When a freestanding sheet of Sn<sub>3</sub>PbSr<sub>2</sub>O<sub>6</sub> is calculated with BLYP (remark: doubtful: the cell and its end members may not have kept one structure), the E<sub>mix</sub> (reference: PbSnO<sub>2</sub> and SrSnO<sub>2</sub> sheets of the same type) is -15.18 meV/atom.
When a freestanding sheet of Sn<sub>3</sub>Pb<sub>2</sub>SrO<sub>6</sub> is calculated with BLYP (remark: doubtful: the cell and its end members may not have kept one structure), the E<sub>mix</sub> (reference: PbSnO<sub>2</sub> and SrSnO<sub>2</sub> sheets of the same type) is -16.23 meV/atom.